Q: What does r2SCAN+rVV10 give for NaOsBr<sub>5</sub> (space group C2/c)?
A: The magnetic moment is 0.00 μB per atom.

Q: What does r2SCAN+rVV10 give for RaTeF (space group C2/m)?
A: The energy above hull is 17 meV/atom, the cohesive energy is 4.42 eV/atom, the density is 6.98 g/cm³ and the formation energy with spin-orbit coupling is -2.727 eV/atom.